Computed values

We ran GGA-PBEsol on the (100) surface of tetragonal LaOCl (space group P4/nmm) (10.2 Å film) and found that its surface energy is 0.75 J/m².
In the lab, the (001) surface of KCl (Fm-3m) shows a surface energy of 0.11 J/m² (single crystal, (001) face, 298 K, in air, cleavage). When the (001) facet of rocksalt KCl (film 15.6 angstroms in thickness) is calculated with r²SCAN (remark: doubtful: it includes the strain energy of another functional's geometry), the surface energy is 0.15 J/m².
We ran GGA-PBEsol on the (010) surface of CdHg2Te3 (space group Imm2) (6.9 Å film) and found that its surface energy is 0.20 J/m².
We ran r²SCAN on the (100) surface of HfTiO4 (space group I-4m2) (7.8 Å film) and found that its surface energy is 0.89 J/m².
When the (110) facet of LaIrP (space group I41md) (film 4.4 angstroms in thickness) is calculated with PET-OMAD-S (machine-learned potential), the surface energy is 1.17 J/m².
When the (0001) surface of NaMo3Se3 (space group P63/m) (6.8 Å film) is calculated with SevenNet-0+D3(BJ) (machine-learned potential), the surface energy is 1.16 J/m².
We ran r2SCAN+D3(BJ) on the (11-20) facet of GaAlSbAs (space group R3m) (film 4.2 angstroms in thickness) (remark: doubtful: it includes the strain energy of another functional's geometry) and found that its surface energy is 0.64 J/m².
We ran r2SCAN+SOC on the (11-20) facet of PTaC2 (space group R3m) (film 15.2 angstroms in thickness) (remark: doubtful: it includes the strain energy of another functional's geometry) and found that its surface energy is 0.73 J/m².
When the (0001) surface of Lu (space group P63/mmc) (13.4 Å film) is calculated with LDA (remark: doubtful: it includes the strain energy of another functional's geometry), the surface energy is 1.35 J/m².
We ran r²SCAN on the (111) facet of CaF2-type NiSi2 (film 9.3 angstroms in thickness) and found that its surface energy is 1.13 J/m².
When the (11-20) facet of AgCu (space group R-3m) (film 9.6 angstroms in thickness) is calculated with EAM (force field), the surface energy is 1.27 J/m².
We ran revPBE+D3(BJ) on the (100) facet of MgAg3 (space group I4/mmm) (film 6.1 angstroms in thickness) (remark: doubtful: it includes the strain energy of another functional's geometry) and found that its surface energy is 1.77 J/m².
We ran GGA-PBE on the (010) facet of MnVP2 (space group Pmn21) (film 10.6 angstroms in thickness) (remark: doubtful: it includes the strain energy of another functional's geometry) and found that its surface energy is 2.42 J/m².
We ran MS2 on the (110) facet of AlSb (space group F-43m) (film 13.2 angstroms in thickness) (remark: doubtful: it includes the strain energy of another functional's geometry) and found that its surface energy is 0.69 J/m².
When the (001) facet of KNaTe (space group Pnma) (film 4.7 angstroms in thickness) is calculated with PET-OMat-S (machine-learned potential), the surface energy is 0.22 J/m².
In the lab, MgO (Fm-3m) shows a surface energy of 1.2 J/m² (298 K). When the (10-10) surface of h-MgO (space group P63/mmc) (9.1 Å film) is calculated with RPBE (remark: doubtful: it includes the strain energy of another functional's geometry), the surface energy is 0.94 J/m².
We ran WC on the (100) facet of MgCd2S3 (space group Pmn21) (film 8.2 angstroms in thickness) (remark: doubtful: it includes the strain energy of another functional's geometry) and found that its surface energy is 0.52 J/m².
When the (11-20) facet of Zn5S4Se (space group R3m) (film 3.8 angstroms in thickness) is calculated with PET-OMat-S (machine-learned potential), the surface energy is 0.27 J/m².
We ran GGA-PBE on the (11-20) surface of GeSi2C2Sn (space group P3m1) (5.3 Å film) and found that its surface energy is 0.90 J/m².
When the (10-10) facet of MoIr (space group R-3m) (film 6.3 angstroms in thickness) is calculated with MACE-MPA-0 (machine-learned potential), the surface energy is 2.63 J/m².
We ran MACE-MPA-0 (machine-learned potential) on the (010) facet of FeTeS (space group Pmn21) (film 9.6 angstroms in thickness) and found that its surface energy is 0.74 J/m².
When the (11-20) surface of sudburyite (PdSb) (space group P63/mmc) (6.1 Å film) is calculated with optB88-vdW (remark: doubtful: it includes the strain energy of another functional's geometry), the surface energy is 1.00 J/m².
We ran r²SCAN on the (110) facet of KAlTi2O6 (space group Amm2) (film 6.4 angstroms in thickness) (remark: doubtful: it includes the strain energy of another functional's geometry) and found that its surface energy is 1.20 J/m².
We ran WC on the (110) facet of cubic AlAs (film 6.0 angstroms in thickness) (remark: doubtful: it includes the strain energy of another functional's geometry) and found that its surface energy is 0.89 J/m².